Task: estimate the r2SCAN+rVV10 result for the etch step (*O)3SiCl + HCl(g) + H2O(g) → (*O)2SiCl2 + *OH + H2O(g) (HCl breaking the Si-O back bond, with H2O as the proton's relay) on α-cristobalite SiO<sub>2</sub> cut along the (101) plane and hydroxylated to 4.9 Q³ Si–OH groups per nm² (1.63 nm² supercell).
Answer: Si-Cl distance at the transition state (a bond that the reaction forms) 2.16 Å, O···H distance in the TS, shorter of the two bonds that form 0.97 Å, transition-state O-H distance, longer of the two bonds made 1.18 Å, scissile Cl–H bond length in the transition structure 2.62 Å, scissile O–H bond length in the transition structure 1.25 Å and scissile Si–O bond length in the transition structure 1.78 Å